Simulation summary

1. stibnite (diantimony trisulfide), Br_S defect (3-fold site), 1 in every 24 substituted: r2SCAN+D3(BJ) theoretical largest Eg near the Fermi energy 1.171 eV, theoretical HOMO-LUMO gap 0.000 eV [experimental value: undoped Sb2S3 (Pnma): band gap = 1.7 eV (0 K)]